Computed values

Task: estimate the r²SCAN result for the Zr-Pd-In-Al compound Zr3Pd3In2Al (No. 38).
Answer: elastic constant (C44) 67.0 GPa, elastic constant (C55) 79.0 GPa and elastic constant (C66) 79.5 GPa